Simulation summary

[r²SCAN+rVV10] amorphous Si0.89Ca0.11O1.22N0.45 (remark: a learned potential made the glass): ε∞ = 2.70, εs = 6.14
[r²SCAN+rVV10] amorphous Ta58Nb28Hf14 oxide (remark: a learned potential made the glass): ε∞ = 4.34, εs = 20.1
[r²SCAN+rVV10] amorphous ZrO2–SrO–Al2O3 (71.7 mol% ZrO2, 19.6 mol% SrO, 8.7 mol% Al2O3) (remark: a learned potential made the glass): ε∞ = 4.06, εs = 18.6
[r²SCAN+rVV10] amorphous Ge46Te14S40 (at.%) (remark: a learned potential made the glass): ε∞ = 11.2, εs = 22.5
[r²SCAN+rVV10] amorphous Hf46Al25Zr17Si12 oxide (remark: a learned potential made the glass): ε∞ = 3.87, εs = 16.2
[r²SCAN+rVV10] amorphous SnO2–Ga2O3–ZnO (74 mol% SnO2, 15.6 mol% Ga2O3, 10.4 mol% ZnO) (remark: a learned potential made the glass): ε∞ = 4.14, εs = 15.1
[r²SCAN+rVV10] amorphous Si0.91Ca0.09O1.59N0.22 (remark: a learned potential made the glass; the cells have voids): ε∞ = 2.43, εs = 5.35
[r²SCAN+rVV10] amorphous B0.53Si0.47O1.02N0.48 (remark: a learned potential made the glass; the cells have voids): ε∞ = 2.49, εs = 4.21
[r²SCAN+rVV10] amorphous Ta2O5–Nb2O5–Al2O3 (68 mol% Ta2O5, 18 mol% Nb2O5, 14 mol% Al2O3) (remark: a learned potential made the glass): ε∞ = 4.27, εs = 20.9
[r²SCAN+rVV10] amorphous SiO2–ZrO2–Al2O3 (74.6 mol% SiO2, 17.3 mol% ZrO2, 8.1 mol% Al2O3) (remark: a learned potential made the glass): ε∞ = 2.55, εs = 6.08
[r²SCAN+rVV10] amorphous Ge35Sn12S53 (remark: a learned potential made the glass): ε∞ = 9.11, εs = 18.6
[r²SCAN+rVV10] amorphous SnO2–MgO–Ga2O3 (73.6 mol% SnO2, 22.8 mol% MgO, 3.6 mol% Ga2O3) (remark: a learned potential made the glass): ε∞ = 4.02, εs = 14.4
[r²SCAN+rVV10] amorphous ZnO–Ga2O3–GeO2 (72.1 mol% ZnO, 9.3 mol% Ga2O3, 18.6 mol% GeO2) (remark: a learned potential made the glass): ε∞ = 3.83, εs = 12.6
[r²SCAN+rVV10] amorphous Hf0.59Zr0.41O1.29N0.48 (remark: a learned potential made the glass): ε∞ = 5.47, εs = 24.8
[r²SCAN+rVV10] amorphous Al70Si14Hf9La7 oxynitride with 16% N (remark: a learned potential made the glass): ε∞ = 3.25, εs = 10.3
[r²SCAN+rVV10] amorphous Zr72Si28 oxide (remark: a learned potential made the glass): ε∞ = 3.97, εs = 17.2